Calculated properties

With transition-state theory on HSE06-D3(BJ)//r²SCAN+rVV10, we obtain for the reaction Ga(CH3)3(g) + H* → Ga(CH3)2* + CH4(g) (exchange with a surface group; the molecule's C atom bonds to the surface group's H atom, and the rest of the molecule stays on the surface) at a surface P atom on H-covered GaP(001), 2×2 reconstructed (one H on each dimer, 1.18 nm² cell) (remark: not checked against measurements) a common logarithm of the barrier-crossing frequency per free site, in s⁻¹, from the gas at 1 Torr and 400 °C of 0.3, a common logarithm of the barrier-crossing frequency per free site, in s⁻¹, from the gas at 1 Torr and 550 °C of 0.3, a common logarithm of the barrier-crossing frequency per free site, in s⁻¹, from the gas at 1 Torr and 700 °C of 0.3, a log10 of the rate constant in s⁻¹ from the adsorbed state at 400 °C of 5.6, a log10 of the rate constant in s⁻¹ from the adsorbed state at 550 °C of 6.8 and a log10 of the rate constant in s⁻¹ from the adsorbed state at 700 °C of 7.7.
With rev-vdW-DF2, we obtain for atomic hydrogen adsorbed on the Si-terminated (110) surface of Mo3Si with 14.8 preadsorbed fluorine atoms per nm² (1.35 nm² cell) (remark: the surface itself rearranges; the layer rearranges into a lower form than its reference; may include a further rebuilding of the surface) a total net Bader charge summed over the adsorbate atoms of -0.34 e, an adsorption-induced work function shift Δφ of -0.04 eV and a highest harmonic wavenumber of the adsorbate of 1279 1/cm.
Calculations on one impact of a neutral 25 eV H atom on Cl-covered Si0.5Ge0.5(100)(2×1) (two Cl per dimer, one on each atom) (incident along the normal, aimed at a point 0.1 Å from the highest Si atom, on a line that passes 0.64 Å from Cl 1.9 Å above the top and 0.10 Å from Si at the top, slab at 0 K, at the moment of the greatest force on the projectile) with r²SCAN molecular dynamics (remark: one trajectory, not a mean) yield a force on the incident particle of 56.4 eV/Å, a nearest-neighbour projectile–Cl separation dNN of 0.83 Å, a depth of the impinging particle referenced to the topmost atom of the host (positive downwards) of -2.34 Å and a projectile's kinetic energy of 15.77 eV.
Calculations on Mo on the Al site in corundum (aluminum oxide) (charge 0, spin 3/2, about C3 symmetry, nucleus: Al with 6 O at 1.84 to 2.02 Å, 2.7 Å from the atom with the most spin) with HSE06 yield a quadrupole coupling constant CQ(²⁷Al) of 3.74 MHz, an EFG asymmetry parameter η of 0.00, a net unpaired spin inside the atomic Voronoi polyhedron of 0.005 electrons, a PAW-sphere s spin population of the atom of -0.001 electrons, a local p-channel spin population (PAW-sphere projection) of -0.001 electrons and an integrated d spin density inside the atomic PAW sphere of 0.001 electrons.
Calculations on a bilayer of HfSSe (S-Hf-Se from the bottom) on HfSe2 in AbC BaC stacking (sites lettered from the bottom, anions in capitals, strained to a common lattice) with optB86b-vdW (remark: not checked against measurements; sensitive to the choice of valence shells) yield a total energy minus that of the AbC AcB-stacked structure of -1.26 meV per unit cell and an interlayer spacing d (between the facing atomic planes) of 3.080 Å.
With CCSD(T)//ωB97X-D3(BJ), we obtain for the gas-phase dissociative ionization e⁻ + CoCp(C2H4) → CoCp + C2H4⁺ + 2 e⁻ (remark: not checked against measurements; spin-contaminated) an Eth (thermochemical, 0 K) of 12.30 eV.
With HSE06 on r²SCAN+rVV10 geometries, we obtain for the polar Pca2₁ phase of HfO2 with 6.25 cat.% Gd and compensating vacancies on 1.56% of O sites ((001) film at +3% biaxial strain, one quasi-random Hf30Gd2O63 cell, lowest unconstrained path found for polarization reversal in 32 formula units) (remark: 4f levels left out) a theoretical band-gap energy (at the transition state) of 4.96 eV.
With r²SCAN, we obtain for an O atom (bonded to 3 In and 1 Zn; 3.29 Å from the defect) at an O vacancy with one H 2.5 Å away (charge -1; as H on metal; the missing O was bonded to 4 In; the metals nearest to the vacant site are In at 1.9 Å, In at 2.0 Å, In at 2.0 Å, In at 2.4 Å and In at 3.7 Å) in amorphous In-Ga-Zn oxide (In:Ga:Zn = 4:1:1) (remark: such values missed their lab check; a learned potential made the glass; the structure isn't a minimum in HSE06; it may ionize in a larger cell; metals trap two of the electrons, and in HSE06 such forms are almost never as stable as charge +1; includes a lasting rearrangement of the glass) a C_Q (e²qQ/h) of ¹⁷O of 3.01 MHz and an EFG asymmetry parameter η of 0.42.
Calculations on Au on the Mg site in MgO (magnesia) in Fm-3m, no. 225 (charge 0, spin 1/2, about D4h symmetry, nucleus: O with 5 Mg at 1.93 to 2.10 Å and 1 Au at 2.36 Å, 2.36 Å from the atom with the most spin, mean of 2 alike) with HSE06 yield a ¹⁷O HFC principal value Aii (lowest in magnitude) of 9.25 MHz, a ¹⁷O principal hyperfine coupling constant (middle by magnitude) of 9.25 MHz, a largest-magnitude principal value of the ¹⁷O hyperfine tensor of 12.9 MHz and a core spin-polarisation contribution to A_iso(¹⁷O) of -1.55 MHz.
With PBEsol ΔSCF on r²SCAN+rVV10 geometries, we obtain for a Cl atom (bonded to 3 Ru of the surface; one of 2 alike) of reacted SiMeCl3 (split into CH3ClSi (on O and Ru) and 2 × Cl (on Ru)) on Ru(0001) slab with an ordered (2×2) overlayer of O adatoms in threefold hcp positions (¼ monolayer) (coverage 0.99 per nm²) (remark: its lab check passed, but had no case like this; other products may be lower) a Cl 2p3/2 core-level binding energy (CLBE, Fermi-level reference, aligned to one measured peak) of 198.62 eV.
With rev-vdW-DF2, we obtain for the band of the umbrella of GeH3 bonded to Ge (2 modes per cell) at the reacting site after the step Ge2H6(g) → GeH3* + GeH3* (at two bonded surface atoms (bare Ge and bare Ge)) on H/Si(110) (H-capped everywhere but the reacting site) (1.3 nm² cell) (remark: the product may have lower forms) a harmonic vibrational frequency (intensity-weighted average) of 743 1/cm.
Calculations on Al(CH3CH(CH2)CH3)I adsorbed on Al/Cu-terminated θ-CuAl2(101) with optB88-vdW//rev-vdW-DF2 (remark: the same calculation in rev-vdW-DF2 missed its lab check) yield a formation energy relative to Al(s), CH4(g), HI(g) and H2(g) of 0.13 eV.
With BEEF-vdW on rescaled rev-vdW-DF2 geometries, we obtain for oxygen ingress at the stepped (211) face of iridium (the most weakly bound atom of an adsorbed layer of 15.1 O atoms/nm² (11 per cell), with the others left on the surface, from its most stable site on the surface to that up to 2.15 Å deep) (remark: not checked against measurements) an overall activation energy (no ZPE) of 2.20 eV.
With r²SCAN, we obtain for an O atom (bonded to 1 In and 2 Ga; 3.11 Å from the defect) at interstitial H (charge -1; as a hydroxyl; nearest metals Ga at 2.6 Å, In at 2.7 Å, Ga at 2.8 Å, Ga at 3.1 Å and Ga at 3.2 Å) in indium gallium oxide (amorphous, 1 In per 5 Ga) (remark: not checked against measurements; a learned potential made the glass; metals trap two of the electrons, and in HSE06 such forms are almost never as stable as charge +1; includes a lasting rearrangement of the glass; without the cell's charged background, about 0.2 eV higher per unit of positive charge; with the core hole its sign may differ) an initial-state chemical shift of the O 1s binding energy from its mean in the defect-free film of -0.65 eV and an initial-state contribution to the O 1s binding energy shift, referenced to the same atom with no defect present of 0.01 eV.
Calculations on gaseous ZrCl3(OSiH3) (name: trichloro(siloxo)zirconium) with binary-encounter-Bethe (BEB) theory on Hartree-Fock orbitals with an ωB97M-V threshold (remark: not checked against measurements) yield a 12 eV total electron ionisation (EI) cross-section of 0.0723 Å² and a 15 eV total electron ionisation (EI) cross-section of 1.64 Å².
Calculations on interstitial P in Ge4Se3S in P-1 (an ordered alloy) with r²SCAN+rVV10 with HSE06 band edges (remark: a lower state may be missing; a charge may not be stable; a further charge may be stable) yield a highest stable defect charge state of 3 e and a minimum stable charge q_min of -1 e.
Calculations on a Ge dangling bond (backed by three O) with added O near the interface of GeO2 on Ge(001) (3.6 Å into the amorphous GeO2 from interface 2) with TASK (remark: one site in one model; a lower structure may be missing; the passivant also bonds to other atoms; its rebonding leaves an atom further out short of a bond; the same calculation in HSE06 missed its lab check) yield a (0/-1) charge transition level above the Ge VBM of 0.40 eV.
Calculations on bond scission in Co(CO)3* to give Co(CO)2* and CO* on Si-terminated CoSi2(111) with a pre-existing Co adlayer of 2.7 atoms per nm² (1.12 nm² cell) with optB88-vdW//rev-vdW-DF2 (remark: the same calculation in rev-vdW-DF2 missed its lab check on clean surfaces' barriers) yield an energy barrier for the surface reaction from the adsorbed initial state of 0.10 eV.
With G0W0@ωB97X-D3(BJ)//ωB97X-D3(BJ), we obtain for gaseous Rh(PH3) (name: (phosphine)rhodium) (remark: not checked against measurements) an IE of occupied level 7, numbered from the top with degenerate levels merged of 13.7 eV and an IE of occupied level 8, numbered from the top with degenerate levels merged of 20.9 eV.
Calculations on the polar Pca2₁ phase of HfO2 with 6.25 cat.% Y and compensating vacancies on 1.56% of O sites ((111) film at 0% biaxial strain, one quasi-random Hf30Y2O63 cell, uniform polarization reversal with the polar and spacer layers swapping roles) with HSE06 on r²SCAN+rVV10 geometries yield a theoretical band-gap energy (at the transition state) of 5.40 eV.
With HSE06 at r²SCAN's lattice, we obtain for Ga on As's site next to O on As's site in zinc-blende GaAs in F-43m (charge +1, C1 symmetry, local vibrational mode: the highest of 2) (remark: the ground state's spin is unsure; the cell may be too small) a harmonic vibrational frequency (64-site supercell, single k-point) of 463 1/cm.
Calculations on Mg/Nb co-substituted HfO2 (monoclinic, P21/c) with cation fractions of 3.12% and 6.25%, respectively (stress-free, one quasi-random Hf29Nb2MgO64 cell) with HSE06 on r²SCAN+rVV10 geometries (remark: not checked against measurements) yield a shift of the highest occupied level from its position in the polar Pca2_1 phase, using anion alignment of 0.01 eV and a conduction band edge relative to that of the polar Pca21 phase, with levels aligned at the anions of -0.07 eV.
With r²SCAN+rVV10, we obtain for the reaction AlMe2(OiPr) → AlMe(OiPr)* + Me* (dissociative adsorption) on amorphous InGaZnO4 with no terminating surface groups (1.16 nm² cell) (remark: one patch of a glass that a learned potential made) a length of the newly formed Al–O bond in the product of 1.69 Å and a length of the newly formed C–Zn bond in the product of 2.00 Å.
Calculations on a C atom (bonded to 2 H, O and C; one of 3 alike) of intact adsorbed (3-aminopropyl)triethoxysilane on hydroxylated m-ZrO2(-111) at a bridging OH coverage of 4.5 nm⁻² (coverage 0.75 per nm²) with PBEsol ΔSCF on r²SCAN+rVV10 geometries (remark: not checked against measurements; a bond of the surface opens) yield a core-level C 1s binding-energy shift (relative to C bonded to 2 H, O and C in gaseous APTES) of -0.27 eV.
With rev-vdW-DF2, we obtain for an ordered monolayer of the alcohol C4H10O (R-OH → RO* + ½ H2, R = butyl) on bare Cu(100) (5.26 molecules per nm², 2 per cell) (remark: this kind of calculation missed its lab check; such changes were mostly too negative) an overlayer-induced change in work function ΔW of -1.30 eV.
With transition-state theory on r²SCAN+rVV10, we obtain for the etch step CH2F2(g) → CH2F (on 1 Ge) + F (on 1 Ge) (CH2F2 breaking its C-F bond) on bare Ge(111), with adatoms and rest atoms (2×2) (1.66 nm² cell) (remark: not checked against measurements) a log10 of the elementary-step rate per free surface site in s⁻¹ from the gas at p = 1 Torr and T = 25 °C of -15.0, a log10 of the elementary-step rate per free surface site in s⁻¹ from the gas at p = 1 Torr and T = 250 °C of -7.8, a log10 of the elementary-step rate per free surface site in s⁻¹ from the gas at p = 1 Torr and T = 600 °C of -3.7, a log10 of the rate constant in s⁻¹ for reaction from the adsorbed state at 25 °C of -8.1 and a log10 of the rate constant in s⁻¹ for reaction from the adsorbed state at 250 °C of 0.1.
With r²SCAN+rVV10//rev-vdW-DF2, we obtain for RhCl(PF3)2(ads) → Rh(PF3)2(ads) + Cl(ads) on Rh(211) at a CH3 precoverage of 7.9 nm⁻² (1.78 nm² cell) (remark: the same calculation in rev-vdW-DF2 missed its lab check on clean surfaces' barriers; the barrier may be too high, as the path starts above the reactants' lowest state; the saddle has no imaginary mode on a rigid slab; the layer rearranges into a higher form than its reference, and a lower one may exist; the search may have missed a lower arrangement of the layer; the slab's lower magnetic state isn't used; the clean surface's value is doubtful) a ΔETS relative to the clean surface (gas-phase reference for both) of 3.78 eV.
Calculations on an O atom (neighbours Zn at 1.97 Å (which has 4 O), Zn at 2.02 Å (5 O), In at 2.13 Å (6 O), In at 2.17 Å (6 O)) in indium zinc oxide (amorphous, 2 In per 1 Zn) (defect-free, quenched sample 5) with r²SCAN ΔSCF (remark: not checked against measurements; a learned potential made the glass) yield a ΔEB(O 1s) with respect to the pristine-film O average of 0.24 eV.
Calculations on a Ga atom (bonded to 4 O; 3.92 Å from the defect) at interstitial H (charge -1; as a hydroxyl; nearest metals Zn at 2.4 Å, Zn at 2.4 Å, Zn at 2.6 Å, Zn at 2.7 Å and Zn at 3.2 Å) in gallium zinc oxide (amorphous, 1 Ga per 1 Zn) with r²SCAN (remark: not checked against measurements; a learned potential made the glass; metals trap two of the electrons; includes a lasting rearrangement of the glass; without the cell's charged background, about 0.2 eV higher per unit of positive charge; with the core hole its sign may differ) yield an initial-state chemical shift of the Ga 1s binding energy from its mean in the defect-free film of -0.40 eV and an initial-state contribution to the Ga 1s binding energy shift, referenced to the same atom with no defect present of 0.23 eV.
Calculations on Y on the Zr site next to N on the O site in zircon (ZrSiO4) (in its lowest form at each charge) with HSE06 (remark: the pair may not be bound; not checked against measurements) yield a trace of the relaxation volume tensor for q = -1, EF at the VBM of 11.2 Å³ and a trace of the relaxation volume tensor for q = -1, EF at the CBM of 6.8 Å³.
With PBEsol on HSE06 geometries, we obtain for Zr on the Hf site next to Ti on the Hf site in o-hafnia in Pca21, no. 29 (charge +1, spin 1/2, about C1 symmetry, nucleus: O with 2 Hf at 2.14 to 2.26 Å, 1 Ti at 2.15 Å and 1 O at 2.30 Å, with the most spin) (remark: a lower, rearranged state exists; the electron may be partly the host's own) a ¹⁷O isotropic hyperfine coupling constant of -32.0 MHz, a ¹⁷O dipolar hyperfine coupling T (A∥ = a_iso + 2T) of -73.4 MHz, a ¹⁷O NQCC of -6.62 MHz and a net unpaired spin inside the atomic Voronoi polyhedron of 0.483 electrons.
With r²SCAN+rVV10, we obtain for wurtzite AlN co-doped with Mg (16.7% of cation sites) and Ti (16.7% of cation sites) ((0001) film at 0% biaxial strain, one quasi-random Al32Mg8Ti8N48 cell, lowest unconstrained path found for polarization reversal in 48 formula units) (remark: not checked against measurements) a switching barrier Eb of 68.6 meV per formula unit.